Calculated properties

ωB97X-D3(BJ) gives gaseous S3 (name: trisulfur) a lowest Hirshfeld partial charge on any S atom of -0.09 e and a highest net charge on an individual sulfur atom from Hirshfeld population analysis of 0.18 e.
ωB97X-D3(BJ) predicts that gaseous S3⁺ (doublet, rearranged, cation of: trisulfur) has a lowest Hirshfeld partial charge on any S atom of 0.23 e, a highest net charge on an individual sulfur atom from Hirshfeld population analysis of 0.39 e, a lowest Hirshfeld spin population among the sulfur atoms of 0.00 and a maximum Hirshfeld spin population on a single S atom of 0.50.